Computed values

Within DFT (PBE), an Au_Pd center in Pd1 Si4 Ti2 Zr1 (Pm) (on 1 of 4 sublattice sites) (remark: doubtful: the result may have an error that comes from the set-up or the analysis) is found to have a doped-site bond distance d_avg, averaged over the 7 nearest neighbours of 2.726 Å.

Within DFT (PBE), a Fe_Co center in Br1 Co2 P1 (P-6m2) (25% Fe doping) (remark: doubtful) is found to have a doped-site bond distance d_avg, averaged over the 7 nearest neighbours of 2.507 Å and a change in cell volume per atom of 2.126 %.